Computed values

r2SCAN meta-GGA run on rhombohedral Cs1 Gd4 Rb3 S8 [R-3m, #166] finished: formation energy from the elements = -2.13 eV per atom
DFT (PBEsol) run on Zr2WCr2Mo [C2/m] (remark: doubtful: it includes the strain energy of another functional's geometry) finished: formation energy from the elements = -0.06 eV per atom
HSE06 hybrid DFT run on monoclinic Al1 In4 Sb5 [Cm, #8] finished: formation energy from the elements = -0.24 eV per atom
PET-OMAD-S (machine-learned potential) run on triclinic Al4 Br1 Cl1 I2 Se4 [P1, #1] (remark: doubtful: it includes the strain energy of another functional's geometry) finished: formation energy from the elements = -0.94 eV per atom
MS1 run on tetragonal Ni4 S4 Zr1 [I-42m, #121] finished: formation energy from the elements = -0.38 eV per atom
rMS-RPBEl run on cubic Ba3 Ge1 O1 [Pm-3m, #221] finished: formation energy from the elements = -1.25 eV per atom
r2SCAN+rVV10 run on hexagonal rhenium ditelluride [P6_3/mmc, #194] finished: formation energy from the elements = 0.16 eV per atom
r2SCAN+rVV10 run on trigonal Cd3 Se1 Te2 [P-3m1, #164] finished: formation energy from the elements = -0.46 eV per atom
BEEF-vdW run on tetragonal Ag1 Ni4 Pt5 [P4/mmm, #123] (remark: doubtful: it includes the strain energy of another functional's geometry) finished: formation energy from the elements = -0.03 eV per atom
r2SCAN meta-GGA run on cubic B6 Co21 Sn2 [Fm-3m, #225] finished: formation energy from the elements = -0.11 eV per atom
DFT (PBEsol) run on YLi2Sn2 [P4/nmm] finished: formation energy from the elements = -0.50 eV per atom
PET-MAD-S 1.6 (machine-learned potential) run on monoclinic Cd1 Hg4 S2 Se4 Zn1 [Cm, #8] finished: formation energy from the elements = -0.45 eV per atom
SCAN run on hexagonal Ba3 P1 Sb2 [P-62m, #189] (remark: doubtful: it includes the strain energy of another functional's geometry) finished: formation energy from the elements = -1.16 eV per atom
MACE-MPA-0+D3(BJ) (machine-learned potential) run on monoclinic Be2 Br3 I1 [Cm, #8] finished: formation energy from the elements = -1.15 eV per atom
DFT-LDA run on orthorhombic Au3 Co1 In3 Sn1 [Pmm2, #25], FM (remark: doubtful: it includes the strain energy of another functional's geometry) finished: formation energy from the elements = -0.07 eV per atom
BLYP run on tetragonal Cs2 F1 Nb1 O3 [I4mm, #107] (remark: doubtful: it includes the strain energy of another functional's geometry) finished: formation energy from the elements = -2.56 eV per atom
r2SCAN meta-GGA run on triclinic Mg4 S1 Se4 Sn4 Te3 [P1, #1] finished: formation energy from the elements = -0.76 eV per atom
DFT (PBEsol) run on rhombohedral Al1 P1 Se1 Zn1 [R3m, #160] finished: formation energy from the elements = -0.62 eV per atom
WC run on trigonal B1 Br1 O3 Sn2 [P321, #150] (remark: doubtful: it includes the strain energy of another functional's geometry) finished: formation energy from the elements = -1.64 eV per atom
r2SCAN meta-GGA run on tetragonal Ba2 Mg1 N1 Zn1 [P4/mmm, #123] finished: formation energy from the elements = -0.31 eV per atom
SevenNet-l3i5 (machine-learned potential) run on monoclinic Li3 Mg1 Ru4 Zn4 [Cm, #8] finished: formation energy from the elements = 0.01 eV per atom
SevenNet-0 (machine-learned potential) run on hexagonal Ge1 Ru3 Si2 Zr3 [P-62m, #189] finished: formation energy from the elements = -0.89 eV per atom
DFT (PBEsol) run on TaPt7 [Fm-3m] finished: formation energy from the elements = -0.33 eV per atom
RPA@PBEsol run on A15 Ti3Ir [Pm-3n, #223] (remark: doubtful: it includes the strain energy of another functional's geometry) finished: formation energy from the elements = -0.54 eV per atom
PET-MAD-S 1.6 (machine-learned potential) run on hexagonal Pd2 S1 [P6_3/mmc, #194] finished: formation energy from the elements = -0.19 eV per atom
PET-OMat-S (machine-learned potential) run on tetragonal La1 Pb2 Pt1 Si1 [I4mm, #107] finished: formation energy from the elements = -0.45 eV per atom
PET-OMat-S (machine-learned potential) run on FeRu4CoAl6 [Amm2] (remark: not the ground state) finished: formation energy from the elements = -0.58 eV per atom
r2SCAN meta-GGA run on orthorhombic C3 Ti3 V1 [Cmcm, #63] finished: formation energy from the elements = -0.87 eV per atom
DFT (PBEsol) run on rhombohedral Hg4 Mg3 Se7 [R3m, #160], R3m chemical order, 43% hetero-pairs finished: formation energy from the elements = -0.63 eV per atom
AM05 run on tetragonal Mo1 Ru2 Ti1 [P4/mmm, #123] (remark: doubtful: it includes the strain energy of another functional's geometry) finished: formation energy from the elements = -0.26 eV per atom
MACE-MPA-0 (machine-learned potential) run on orthorhombic molybdenum mononitride [Pnma, #62] finished: formation energy from the elements = -0.38 eV per atom [lab value: MoN (phase not stated): formation enthalpy -17 kcal/mol, or -0.369 eV/atom]
DFT (PBEsol) run on hexagonal Fe3 Mo1 [P6_3/mmc, #194] finished: formation energy from the elements = -0.01 eV per atom